First-principles data

Y6MnSi2S14 [#143] | r2SCAN meta-GGA (remark: the magnetic order is undecided) | largest atomic moment 4.25 μB | magnetisation 0.12 T | lead of parallel spins over the best other order -2 meV per magnetic atom
betaII-Li2FeSiO4 | r²SCAN, with HSE06's ε∞ | largest longitudinal piezoelectric voltage coefficient 138.5 mV m/N | largest coupling of a longitudinal thickness vibration 12.1 % | largest coupling of a shear thickness vibration 13.4 % | largest harvesting figure e31,f²/ε 14.4 GPa
Sr4MgIn3 [#166] | r²SCAN, from the Fermi surface | mean plasma frequency 3.93 eV
Ca2Ga7Ge [#115] | r2SCAN meta-GGA | formation energy -0.37 eV per atom
Ca2BiF [P21/c] | r2SCAN meta-GGA | lattice thermal conductivity along a at 300 K by the Boltzmann equation in r2SCAN 1.31 W/(m K) | lattice thermal conductivity along b at 300 K by the Boltzmann equation in r2SCAN 1.47 W/(m K) | lattice thermal conductivity along c at 300 K by the Boltzmann equation in r2SCAN 1.15 W/(m K) | free path beyond which half of the heat is carried at 300 K by the Boltzmann equation in r2SCAN 30.6 nm | mean lattice thermal conductivity with one isotope of each element at 300 K by the Boltzmann equation in r2SCAN 1.32 W/(m K) | share of the heat-carrying phonons' scattering that is by four-phonon collisions at 300 K by the Boltzmann equation in r2SCAN 16.5 %
Y3InS6 [#146] | AMSET without the carriers' screening of phonons (r²SCAN's bands fitted to HSE06's, with spin-orbit coupling) | share of polar phonons in the pure crystal's scattering of electrons at 600 K 99 % | ratio of the best axis's peak power factor with electrons at 600 K by AMSET to the worst axis's at that doping 2.3 | peak power factor with electrons at 600 K by AMSET along the best axis 6.9 μW/(cm K²) | conductivity with 10¹⁹ electrons per cm³ at 600 K by AMSET 5 S/cm | mobility with 10¹⁹ electrons per cm³ at 600 K by AMSET 3 cm²/(V s)
(01-12) LiMgAlMo3O12 surface [#148] | r2SCAN meta-GGA (remark: may be polar) | surface energy 0.94 J/m²
Sr2ScSbO6 [P21/c], (001) surface | r²SCAN+rVV10 | surface energy 1.51 J/m²
Ti3ZnB4 [Pmmm] | r2SCAN meta-GGA | formation energy -0.89 eV per atom
Y4MgS7 [#8] | BSE on r²SCAN | linear dichroism of the S K edge 0.08 Mb | depth of the S K edge's first peak under the conduction band by the Bethe-Salpeter equation -3.3 eV
hexagonal Pd2Ge [P-62m] | r²SCAN+rVV10, for the best-conducting or the mean polarisation (remark: above a zero of ε1 at 1.06 eV that is too damped to count) | energy of the lowest plasmon for the best-conducting or the mean polarisation 16.01 eV
Ti3MnCo4 [#166] | r²SCAN, with independent particles | film's extinction coefficient k at 193 nm 2.16 | film's refractive index n at 193 nm 0.78 | thickness for an optical density of 3 at 193 nm 53 nm
In2Pb3Bi2 [#58], gap: HSE06 | an index that was given by hand (remark: with an index that was given by hand) | mask's difference in best focus between two pitches 20.4 nm | thickness for an optical density of 3 at 193 nm 65 nm | contrast of the mask's dense lines 94.5 % | film's refractive index n at 193 nm 0.30 | film's extinction coefficient k at 193 nm 1.86
MgCoZn [#74] | r2SCAN meta-GGA | net magnetic moment 0.00 μB per atom
crednerite CuMnO2 | r²SCAN+U, with HSE06's ε∞ | highest vibration at Γ, with the longitudinal shift 747 cm⁻¹
La4Bi2O9 [#1] | strained cells' levels (r²SCAN, without spin-orbit coupling) | electrons' deformation potential 1.5 eV
Na2UTeO7 [#40] | strained cells' stresses (r²SCAN) | longitudinal modulus, as AMSET was given it 150 GPa
Be2Si2AsP3 [C2] | r2SCAN meta-GGA | depth of absorption at 30.4 nm by TDDFT 184.3 nm | depth of absorption at 58.4 nm by TDDFT 38.1 nm | reflectance at 30.4 nm by TDDFT 0.22 % | reflectance at 58.4 nm by TDDFT 10.6 %
Hf4IrAg [P4/mmm], (001) surface | r2SCAN meta-GGA | surface energy 1.52 J/m²
MgGaF5 [#1] | r²SCAN0 | theoretical band gap 9.58 eV
HfS2Cl2 [#12] | Boltzmann equation in r²SCAN+D4 | share of the lattice thermal conductivity that is tunnelling between modes at 300 K by the Boltzmann equation in r2SCAN 1.78 % | mean lattice thermal conductivity at 300 K by the Boltzmann equation in r2SCAN 5.33 W/(m K) | mean width of the phonons, as a share of their frequency, in r2SCAN with dispersion forces at 300 K 1.4 % | lattice thermal conductivity in its worst direction at 300 K by the Boltzmann equation in r2SCAN 0.99 W/(m K) | ratio of the lattice thermal conductivity in r2SCAN with dispersion forces at 300 K in the best direction to that in the worst 9.2
Ni5Sn [#12] | r2SCAN meta-GGA | volume 11.9 Å³ per atom
CuCdAlS3 [#8] | strained cells' levels (r²SCAN, without spin-orbit coupling) | holes' deformation potential 1.2 eV
Ba2P7Cl [#11] | Meep, on r²SCAN with the gap of HSE06 | wire-grid extinction ratio at 193 nm 27.7 dB | wire-grid transmittance at 193 nm 30 %